Computed values

- ordered Cd0.5Zn0.5Sc2O4 in F-43m, #216, sheared by +4.5% between the [110] and [001] axes: DFT (PBEsol) electron effective mass 0.38 m0
- ordered Sn0.5Ge0.5Se0.5Te0.5, 2D slab, uniaxial strain of -1.6% in the sheet plane, transverse to the shortest primitive vector: DFT-LDA resulting in-plane strain in the transverse direction 0.852 %
- KF in Fm-3m, #225, uniaxial [111] strain of +1.5%: PBE+D3(BJ) theoretical lowest direct bandgap 6.124 eV; vs lab value: unstrained KF (rocksalt, Fm-3m): band gap 10.7 eV
- CoCu in R-3m, #166: EAM (force field) mean atomic volume 11.4 A^3/atom
- Pt2HgTe3 in P-3m1, #164: DFT (PBEsol) mean atomic volume 24.2 A^3/atom
- ordered GaAs0.5P0.5 in Cm, #8, uniaxial [001] strain of +1%: DFT (PBEsol) orientationally averaged effective hole mass (harmonic average) 0.170 m0, elastic strain energy 0.982 meV atom⁻¹, uniaxial stress (tension positive) 1.577 GPa
- CoAg3 in Pmm2, #25, uniaxial [100] strain of -3%: DFT (PBEsol) (remark: doubtful) Fermi velocity averaged over the Fermi surface 2.811 10⁵ m/s
- CoCl2, 2D slab, ΔL/L0 = +2% along the in-plane direction orthogonal to a shortest lattice vector, other dimensions clamped: r2SCAN meta-GGA largest local spin magnetic moment μ_spin 2.636 Bohr magnetons